Computed values

[r2SCAN+rVV10] BaB2H6 (R3m, no. 160): electron density of states mass = 4.3 m_e, effective density of conduction states at 300 K = 2.2e+20 per cm³, distance to the next conduction band = 1.10 eV, hole mass = 1.5 m_e, hole density of states mass = 3.6 m_e, effective density of valence states at 300 K = 1.7e+20 per cm³
[r²SCAN] CaRh2TeO6 (R3, no. 146): electron density of states mass = 2.3 m_e, effective density of conduction states at 300 K = 8.7e+19 per cm³, distance to the next conduction band = 0.00 eV, hole mass = 3.6 m_e, hole density of states mass = 13 m_e, effective density of valence states at 300 K = 1.2e+21 per cm³